Simulation summary

| Crystal | Symmetry | Functional | V/N [Å³/atom] |
|---|---|---|---|
| C16H26Cl2CoN2O2 | P-1 | r2SCAN+rVV10 | 8.9 |